DFT results

Compound, Space group, System, Functional, Remark, Formation energy E_f [eV]
defect chalcopyrite ZnGa2S4, -, "V_Ga^0 defect (site 2 of 2), relative to the pure elements, supercell of 35 atoms", r2SCAN, -, 5.79
ordered KMg0.5Zn0.5F3, Fm-3m, "Cu_i^0 defect, relative to the pure elements, supercell of 30 atoms", MACE-MPA-0 (machine-learned potential), -, 4.17
LiCaP, P31m, "V_Li^0 defect, relative to the pure elements, supercell of 27 atoms", LDA, doubtful: it includes the strain energy of another functional's geometry, 2.29
BNbO4, I41/amd, "V_O^0 defect, relative to the pure elements, supercell of 36 atoms", PBE, doubtful: it includes the strain energy of another functional's geometry, 5.01